DFT results

## orthorhombic Al₃P₂As in #44, uniaxial strain ∥ [001]: +1%
PBEsol results
strain energy per atom: 0.516 meV atom⁻¹
applied uniaxial stress (σ > 0 for tension): 0.804 GPa